EAM (force field) gives trigonal AgCu2Au (P3m1) (biaxially strained by -1.2% in the (10-10) plane) a volume of 14.6 Å3/atom.
PET-OMat-S (machine-learned potential) predicts that monoclinic HfWO5 (Pm) (biaxially strained by +1% in the (100) plane) has a volume of 14.5 Å3/atom.